First-principles data

r2SCAN ΔSCF on r2SCAN+rVV10 geometries run on (0001) face of GaN with three quarters of its outermost gallium atoms bound to OH and the remainder to H2O, N atom (in C6H8N, which has no bond to the surface; bonded to 3 H and C; donating 3 H bonds to O) of reacted aniline (turned into C6H8N (with H from the slab, with no bond to the surface)), at a coverage of 0.95/nm² (remark: its lab check passed, but had no case like this; the slab has an unscreened polarization field; the surface is metastable, as it has a lower form; other products may be lower) finished: final-state contribution to the N 1s core-level shift relative to the substrate peak = 1.94 eV